Calculated properties

Formula, Symmetry, System, Method, Remark, Surface energy [J/m²]
W3Si4, I4/mmm, (110) surface, DFT (r2SCAN), -, 2.39
Sc₁₁Cu₄Al₉ intermetallic, Cmmm, (010)-oriented surface, DFT (r2SCAN), -, 1.66
Mn₃Zn₁₁ intermetallic, Immm, (013)-oriented surface, DFT (r2SCAN), -, 1.07
copper mercury oxide (Cu₂HgO₄), I4₁/a, (101)-oriented surface, DFT (r2SCAN), may be polar, 1.32